First-principles data

Task: estimate the DFT-r2SCAN result for Zr substituting for Hf in HfNbC2 (space group Pmmm) (under +0.8% of biaxial strain in the (100) plane ({110} on the underlying cubic axes), 1 in 8).
Answer: near-Fermi-level density of states (DOS, window half-width ≈ 0.4 eV) 0.265 states/eV per atom

Task: estimate the DFT-PBEsol result for Pt₅Cu₃Al₂ (space group C2/m, No. 12).
Answer: near-Fermi-level density of states (DOS, window half-width ≈ 0.4 eV) 0.491 states/eV per atom

Q: What does DFT-r2SCAN give for C incorporated on the N sublattice (site 2 of 4) in Ti₈N₅ (space group P4̄m2, No. 115) (1 in 10)?
A: The near-Fermi-level density of states (DOS, window half-width ≈ 0.4 eV) is 0.533 states/eV per atom.

Q: What does r2SCAN+SOC give for WMoN (space group I41md)?
A: The near-Fermi-level density of states (DOS, window half-width ≈ 0.4 eV) is 0.577 states/eV per atom.

Task: estimate the rev-vdW-DF2 result for In incorporated on the Pd sublattice in Ir₂Pd (space group I4/mmm, No. 139) (under -0.8% of biaxial strain in the (001) plane, 20% In).
Answer: near-Fermi-level density of states (DOS, window half-width ≈ 0.4 eV) 1.076 states/eV per atom

Q: What does DFT-r2SCAN give for YPtGa₃ (space group I4̄m2, No. 119)?
A: The near-Fermi-level density of states (DOS, window half-width ≈ 0.4 eV) is 0.364 states/eV per atom.

Q: What does DFT (LDA) give for Al substituting for Si (site 1 of 4) in ZrTi3Si4 (space group Pm) (12.5% Al)?
A: The near-Fermi-level density of states (DOS, window half-width ≈ 0.4 eV) is 0.423 states/eV per atom.

Task: estimate the DFT (LDA) result for a neutral Si antisite on the Nb site in NbTi₃Si₄ (space group Pmmm, No. 47) (32-atom cell).
Answer: near-Fermi-level density of states (DOS, window half-width ≈ 0.4 eV) 0.576 states/eV per atom